Calculated properties

Compound & Symmetry & System & Theory & Remark & Result \\
\hline
dehydrated a-SiO$_2$ (strained, exposed Si sites, 1.4 free OH nm⁻²) & - & C atom (in C2H5; bonded to 3 H and C) of reacted GaEt3 (split into C4H10Ga (on O) and C2H5 (on Si)), coverage = 0.69/nm2 & r2SCAN ΔSCF on r2SCAN+rVV10 geometries & not checked against measurements; one small patch, and a learned potential made the glass; the surface is metastable, as it has a lower form; other products may be lower & ΔE$_B$(C 1s) relative to C bound to 3 H and C in the free Ga(C2H5)3 molecule 0.55 eV; initial-state part of the C 1s shift (relative to C bonded to 3 H and C in gaseous GaEt3) 1.21 eV; final-state (screening) part of the C 1s shift (relative to C bonded to 3 H and C in gaseous GaEt3) -0.66 eV \\
gaseous AlCl(NMe2) & - & name: chloro(dimethylamido)aluminium & ωB97M-V//ωB97X-D3(BJ) & - & contribution of aluminum 3s atomic orbitals to the molecular orbital that loses an electron on vertical ionization 43 %; contribution of aluminum 3p atomic orbitals to the molecular orbital that loses an electron on vertical ionization 28 %; contribution of chlorine 3p atomic orbitals to the molecular orbital that loses an electron on vertical ionization 12 %; contribution of nitrogen 2p atomic orbitals to the molecular orbital that loses an electron on vertical ionization 5 %; share of the vertical-ionization hole orbital not accounted for by the isolated atoms' occupied shells 6 %; √⟨r²⟩ of the orbital emptied upon vertical ionization 1.8 Å \\
m-HfO$_2$ & - & Mn-for-Hf substitution, charge +2, spin 5/2, about C1 symmetry, nucleus: Mn with 6 O at 1.83 to 2.05 Å, part of the defect and with the most spin & HSE06 & transition-metal guests' couplings missed their lab check; the orbital term is left out, and may be large & manganese-55 hyperfine tensor eigenvalue closest to zero -71.9 MHz; ⁵⁵Mn principal HFCC A$_{ii}$ (intermediate in magnitude) -82.0 MHz; ⁵⁵Mn hyperfine matrix eigenvalue with the largest absolute value -86.1 MHz; core-polarisation part of the ⁵⁵Mn Fermi contact term -152 MHz \\
(0001) surface of β-Si$_3$N$_4$ with NH$_2$ and NH coverages of 6.0 and 6.0 nm⁻² & - & F atom (bonded to B; one of 3 alike) of intact adsorbed BF3, coverage = 0.67/nm2 & r2SCAN ΔSCF on r2SCAN+rVV10 geometries & not checked against measurements & F 1s core-level shift (CLS) from the line of F bound to B in gas-phase BF$_3$ -5.04 eV; F 1s binding-energy shift excluding final-state relaxation, relative to F bound to B in gaseous BF$_3$ -3.31 eV; final-state term of ΔBE(F 1s) vs. gas-phase BF$_3$ (reference F bonded to B) -1.73 eV \\
the gas-phase reaction Ni(iPr-dad)2 → Ni(iPr-dad) + iPr-dad & - & iPr-dad: 1,4-diisopropyl-1,4-diazabutadiene & optB88-vdW//PBE0-D3(BJ) & not checked against measurements; a ground state's spin is unsure & reaction enthalpy at 298 K 282.2 kJ/mol \\
Mn at the Σ9 (221)[1$\bar{1}$0] symmetric tilt grain boundary in fcc Cu & - & Cu-site substitution, solute areal density 2.61 nm⁻² & PBEsol & - & moment on the Mn solute atom 3.69 Bohr magnetons \\
third transition state in the aqueous cleavage of the Ge-N bond of Ge(OH)3-NHGe(OH)3 (a cluster model of the oxidised surface of a nitride of Ge) by H2O2 (keeping its O-O bond) & - & 3 further explicit waters, etchant at 1 mol/L, associative path; at this point: Ge-N breaks & ωB97M-V/SMD//B3LYP-D4 & - & Wiberg bond index of the Ge–N bond to the leaving group 0.10; partial charge on the central Ge from IAO population analysis 1.75 e; leaving N atom charge (IAO) -0.95 e \\
displacement of 2 H$_2$O from aqueous [Ga(H$_2$O)$_6$]³⁺ by one C$_3$H$_{10}$N$_2$ to form [Ga(C$_3$H$_{10}$N$_2$)(H$_2$O)$_4$]³⁺ & - & ligand, in any protonation state: 1,3-diaminopropane & ωB97M-V/C-PCM//B3LYP-D4 with no outer waters & the same calculation in ωB97M-V/SMD missed its lab check & log K for binding at 25 °C 22.2 \\
Al5 W1 & P6$_3$22 & off-stoichiometric, +0.2 at.% Al & PBEsol + transition-state theory with r2SCAN vibrations & the same calculation in r2SCAN missed its lab check on diffusion in compounds; a lower path may exist & E$_a$(Al, ⊥ c, 300 °C) for net transport, non-tracer 2.25 eV; log10 D of Al (D in cm²/s, net transport, not tracer) at 100 °C, perpendicular to the c axis -31.1; log10 D of Al (D in cm²/s, net transport, not tracer) at 300 °C, perpendicular to the c axis -20.6; log10 D of Al (D in cm²/s, net transport, not tracer) at 400 °C, perpendicular to the c axis -17.6 \\
rock salt AlN with Be on 2.08% of the cation sites and O on 2.08% of the anion sites & - & stress-free, one quasi-random Al47BeN47O cell & HSE06 on r2SCAN+rVV10 geometries & the same calculation in r2SCAN+rVV10 missed its lab check & total energy relative to the wurtzite structure 296.3 meV per formula unit \\
reaction Co(iPr-amd)* → Co(CH3CH(CH2)NC(CH3)NCH(CH3)CH3)* + H* on Co/Si-terminated CoSi(100) & - & iPr-amd: N,N'-diisopropylacetamidinate & optB88-vdW//rev-vdW-DF2 & the same calculation in rev-vdW-DF2 missed its lab check & intrinsic activation energy of the surface step, from the adsorbed reactant 1.11 eV \\
gaseous TiHCl⁻ & - & quartet, anion of: chlorohydridotitanium & r2SCAN-D4//ωB97X-D3(BJ) & a ground state's spin is unsure & change in electronic energy from quartet to doublet 0.27 eV \\
Ru(0001) (clean surface) & - & (cyclopentadienyl)trimethoxohafnium adsorbed on a full inhibitor layer of aniline (bound by aniline → C6H6N* + ½ H2; 1.9 per nm²), less one molecule per cell,, 1.57 nm² supercell & transition-state theory on rev-vdW-DF2//r2SCAN+rVV10 & not checked against measurements; with estimated vibrations & E$_a$(molecular desorption, 250 °C) in the Arrhenius rate law 1.45 eV; log10 of the rate constant for non-dissociative desorption in s⁻¹ at 150 °C 5.7; log10 of the rate constant for non-dissociative desorption in s⁻¹ at 250 °C 9.1; log10 of the rate constant for non-dissociative desorption in s⁻¹ at 350 °C 11.3 \\
NH$_3$ adsorbed on the clean Mo(110) surface & - & molecular adsorption, coverage 0.89 nm⁻² & vdW-DF2 & - & shortest N_ads–Mo_surf bond distance 2.39 Å \\
an isolated pair of neutral Ne and Re atoms & - & lowest electronic state found, relative to the separate atoms & scalar-relativistic PBE0 & not checked against measurements & interaction potential at an internuclear distance of 0.25 Å 7166.8 eV; interaction potential at an internuclear distance of 0.3 Å 4595.1 eV; interaction potential at an internuclear distance of 0.35 Å 3053.4 eV; interaction potential at an internuclear distance of 0.4 Å 2112.7 eV; interaction potential at an internuclear distance of 0.45 Å 1508.0 eV; interaction potential at an internuclear distance of 0.5 Å 1096.6 eV \\
rearranged form of bare C54-TiSi2(001), after adsorbing 0.6 Cl per nm² & - & 1.57 nm² surface cell & r2SCAN+rVV10 & a rebuilt layer, which a real surface needn't reach & Q$_{Bader}$ (mean, before modification) of surface Ti that ends up bonded to 1 added Cl 1.18 e; final-state mean Bader charge of surface titanium bonded to 1 added Cl 1.26 e; bond distance before modification, averaged over the intact back bonds to the Si and Ti neighbors of surface Ti that goes on to bind 1 added Cl 2.643 Å; ⟨d⟩ after modification (intact back bonds to Si and Ti, surface Ti with 1 added Cl) 2.685 Å \\
perovskite cell of 4 SrTiO$_3$ units with 1 of its strontium atoms replaced by barium & - & (001) film at +3% biaxial strain, space group Pmm2, pseudocubic axes a ≤ b, single domain at 0 K and fixed strain & r2SCAN+rVV10 with PBEsol's Born charges and ε∞ & this method missed its lab check; for one orientation of the dopants; the cell is polar, so this may be a frozen ferroelectric's response; its symmetry isn't settled; omits the quantum motion that keeps real SrTiO3 non-polar & average static dielectric constant 49.7; static dielectric constant perpendicular to the film 65.6; a-axis static dielectric constant 41.8; static dielectric constant along b 41.8; static relative permittivity along the c axis 65.6 \\
gaseous IrI4 & - & name: iridium tetraiodide & binary-encounter-Bethe (BEB) theory on Hartree-Fock orbitals with an ωB97M-V threshold & not checked against measurements; its ionization threshold is unsure; Hartree-Fock's electronic state may differ from DFT's & ionization rate constant K$_{iz}$ for Maxwellian electrons at T$_e$ = 2 eV 1.2e-15 m³/s; ionization rate constant K$_{iz}$ for Maxwellian electrons at T$_e$ = 3 eV 8.4e-15 m³/s; ionization rate constant K$_{iz}$ for Maxwellian electrons at T$_e$ = 5 eV 4.8e-14 m³/s; ionization rate constant K$_{iz}$ for Maxwellian electrons at T$_e$ = 10 eV 2.1e-13 m³/s \\
amorphous indium-gallium oxide (2:1 In:Ga) & - & In atom (with a share of the trapped electrons; neighbours O at 2.12, 2.14, 2.19, 2.36 and 2.64 Å; nearest metal In at 2.84 Å; 1.74 Å from the defect) at an O vacancy (charge 0; the missing O was bonded to 2 In and 1 Ga; nearest metals In at 1.7 Å, In at 1.7 Å, Ga at 2.6 Å, Ga at 3.1 Å and Ga at 3.3 Å) & LAK on r2SCAN geometries & such values missed their lab check, which had only other elements; a learned potential made the glass; it may ionize in a larger cell & ¹¹⁵In NMR quadrupolar coupling parameter C_Q 226 MHz; η (EFG) 0.68 \\
clean monoclinic ZrO$_2$($\bar{1}$11) substrate after GeH$_4$ adsorption & - & molecular adsorption, coverage 0.75 nm⁻² & HSE06-D3//r2SCAN+rVV10 & not checked against measurements & adsorption energy, negative when adsorption is favourable -0.54 eV \\
amorphous indium-zinc oxide (1:5 In:Zn) & - & In atom (with a share of the trapped electrons; neighbours O at 2.10, 2.14, 2.17 and 2.18 Å; nearest metal Zn at 2.79 Å; 4.47 Å from the defect) at interstitial H (charge -1; as a hydroxyl; nearest metals Zn at 2.3 Å, Zn at 2.3 Å, In at 2.5 Å, Zn at 2.6 Å and Zn at 2.6 Å) & r2SCAN & such values missed their lab check, which had only other elements; a learned potential made the glass; it may ionize in a larger cell; metals trap two of the electrons, and in HSE06 such forms are almost never as stable as charge +1; includes a lasting rearrangement of the glass; the sign means little, as η is near 1 & ¹¹⁵In NMR quadrupolar coupling parameter C_Q 115 MHz; η (EFG) 0.74 \\
tetragonal (P42/nmc) Hf$_{0.5}$Zr$_{0.5}$O$_2$:Gd with Gd at a cation-site fraction of 12.5% and compensating V_O at an O-site fraction of 3.12% & - & zero pressure, one Hf$_{14}$Zr$_{14}$Gd$_4$O$_{62}$ SQS & LDA & the same calculation in r2SCAN+rVV10 missed its lab check; the tetragonal cell is distorted, and is tetragonal only on average; nearer to cubic than to tetragonal & orientationally averaged static dielectric constant, clamped cell 28.4; lowest principal static κ at fixed strain 25.4; median principal value of the static relative permittivity tensor, constant strain 29.2; highest principal static k value at fixed strain 30.5 \\
the gas-phase dissociative electron attachment e⁻ + Co(NH2) → Co⁻ + NH2 & - & - & PBE0-D3(BJ)//ωB97X-D3(BJ) & not checked against measurements & 0 K thermochemical threshold energy 1.84 eV \\
Al$_{0.67}$Sc$_{0.33}$N (wurtzite), La content 8.33% of cation sites & - & zero pressure, one Al$_{28}$Sc$_{16}$La$_4$N$_{48}$ SQS & HSE06 & the same calculation in r2SCAN+rVV10 missed its lab check & ordinary component of the high-frequency dielectric tensor, E ⊥ c 5.13; extraordinary component of the high-frequency dielectric tensor, E ∥ c 5.25 \\